Computed values

crystal & symmetry & case & theory & remark & result \\
\hline
TiSnNbS6 & P-31c & - & DFT-LDA & - & density of states within about 0.4 eV of the Fermi level 0.277 states/eV per atom \\
orthorhombic Au4SnGeSb2 & Cmmm, orthorhombic & - & r2SCAN meta-GGA & - & density 11.41 g/cm³; mean distance to the nearest neighbour 2.765 Å \\
BaGdGe2 & Cmcm & - & HSE06 hybrid DFT & - & density of states within about 0.2 eV of the Fermi level 0.359 states/eV per atom; spin polarisation near the Fermi level 30.98 %; largest spin moment on one atom 7.204 μB \\
orthorhombic InAl4NAs4 & Imm2, orthorhombic & - & SevenNet-0 (machine-learned potential) & - & energy of formation -0.42 eV/atom \\
monoclinic Y2InGaAl3P7 & Cm, monoclinic & - & HSE06 hybrid DFT & - & calculated smallest direct gap 2.022 eV \\
WS2 & - & isolated sheet, ε_biax = -0.5% in plane & WC & - & ionization energy 5.64 eV \\
NbV5 & P-3m1 & - & r2SCAN meta-GGA & - & calculated band gap 0.00 eV \\
trigonal Mn4TaNbO9 & P3c1, trigonal & - & r2SCAN meta-GGA & doubtful & hole mass (harmonic mean over directions) 2.187 m_e \\
tetragonal BaPbTa2O6 & P4/mmm, tetragonal & - & r2SCAN meta-GGA & - & volume 13.6 Å³/atom \\
hexagonal SbCl5 & P63/mmc, hexagonal & - & PBE0 & - & calculated band gap 3.91 eV \\
hexagonal Ti4AlC2Te & P-6m2, hexagonal & - & PET-OMAD-S (machine-learned potential) & - & lowest optical phonon at the zone centre (negative if imaginary) 100.5 cm⁻¹ \\
rhombohedral Cs4CdSc2Cl12 & R-3m, rhombohedral & - & HSE06 hybrid DFT & doubtful & hole mass (harmonic mean over directions) 1.994 m_e \\